DFT results

| Formula | Space group | System | Theory | Calculated bandgap [eV] |
|---|---|---|---|---|
| tetragonal V2MoAl | P4_2/mmc | under uniaxial strain of -0.5% in the [110] direction | r2SCAN | 0.0 |
| rhombohedral Ga3AlPSb3 | R3m | (0001) plane strained biaxially by +0.5% | HSE06 | 0.0 |
| CaZrIrAl | F-43m | - | WC | 1.1 |
| tetragonal Sc2OsAg | P4/mmm | - | HSE06 | 0.0 |